{"formula": "β-Si3N4(0001), bare and reconstructed", "case": "one impact of a neutral 35 eV Ar atom, incident along the surface normal, impact point 0.1 Å from the centre of the widest gap among the topmost atoms, path 0.24 Å from N at 1.7 Å below the top and 1.54 Å from Si at 1.9 Å below the top, substrate at 0 K, depths relative to the highest host atom, positive downward", "xc": "r2SCAN molecular dynamics", "remark": "one trajectory, not a mean", "slab KE at t = 1 fs [eV]": 0.00, "slab KE at t = 6 fs [eV]": 0.00, "slab KE at t = 11.1 fs [eV]": 0.08, "slab KE at t = 16.6 fs [eV]": 2.71, "slab KE at t = 17.9 fs [eV]": 4.57, "slab KE at t = 25.7 fs [eV]": 14.61}
{"formula": "Si(100)-(2×1):Br with one Br per dimer Si atom", "case": "one impact of a neutral 25 eV Ne atom, along the normal, straight-in line passing 0.93 Å from Br (z = +2.1 Å) and 0.70 Å from Si (z = 0), z from the top, slab at 0 K, depth convention positive below the host's highest atom", "xc": "r2SCAN molecular dynamics", "remark": "one trajectory, not a mean", "slab KE at t = 0.8 fs [eV]": 0.00, "slab KE at t = 5 fs [eV]": 0.00, "slab KE at t = 9.3 fs [eV]": 0.00, "slab KE at t = 13.7 fs [eV]": 0.18, "slab KE at t = 16.9 fs [eV]": 1.30, "slab KE at t = 19.5 fs [eV]": 3.29}